Fe2Al4Si5O18 (space group Cccm)
functional: DFT-HSE06
largest absolute integrated magnetization in any Fe atomic sphere: 3.53 μ_B

Cs₂LiRuBr₆ (space group P-3m1)
functional: DFT-HSE06
largest absolute integrated magnetization in any Ru atomic sphere: 0.82 μ_B

natrochalcite (NaCu₂H₃S₂O₁₀)
functional: DFT-HSE06
largest absolute integrated magnetization in any Cu atomic sphere: 0.78 μ_B

BaDyFe₂O₅ (space group Pmma)
functional: DFT-HSE06
remark: 4f moments left out
largest absolute integrated magnetization in any Fe atomic sphere: 3.79 μ_B
largest absolute integrated magnetization in any O atomic sphere: 0.14 μ_B

VS3O9 (space group Cc)
functional: DFT-HSE06
largest absolute integrated magnetization in any V atomic sphere: 2.04 μ_B

NaCeP2O7 (space group Pnma)
functional: DFT-HSE06
largest absolute integrated magnetization in any Ce atomic sphere: 0.94 μ_B

La₄NiAl₃O₁₂ (space group I4/mmm)
functional: DFT-HSE06
largest absolute integrated magnetization in any Ni atomic sphere: 0.86 μ_B

K₂AuCl₄ (space group P4/mmm)
functional: DFT-HSE06
largest absolute integrated magnetization in any Au atomic sphere: 0.44 μ_B
largest absolute integrated magnetization in any Cl atomic sphere: 0.11 μ_B

KLuNiO3 (space group Cmcm)
functional: DFT-HSE06
largest absolute integrated magnetization in any Ni atomic sphere: 1.57 μ_B

Hf₄TiN₄ (space group I4/m)
functional: DFT-HSE06
largest absolute integrated magnetization in any Ti atomic sphere: 0.47 μ_B

NaV(HPO₄)₂ (space group C2/c)
functional: DFT-HSE06
largest absolute integrated magnetization in any V atomic sphere: 1.55 μ_B

AgMn2Br6 (space group P-31m)
functional: DFT-HSE06
largest absolute integrated magnetization in any Mn atomic sphere: 4.44 μ_B
largest absolute integrated magnetization in any Ag atomic sphere: 0.14 μ_B